Calculated properties

Si2GeSn [No. 160] ((10-10) biaxial strain, ε = -3%) was studied in GGA-PBE, where its mean atomic volume equals 23.8 A^3/atom.
WMo3Se4Te4 [No. 187] ((0001) biaxial strain, ε = +1%) was studied in rev-vdW-DF2, where its a-axis lattice constant equals 3.453 Å, its unit-cell edge length c equals 26.95 Å, its theoretical density equals 7.747 g/cc, its average nearest-neighbor distance ⟨d_NN⟩ equals 2.633 Å, its min. Se–1NN distance equals 2.564 Å and its maximum first-shell bond length around selenium equals 2.573 Å.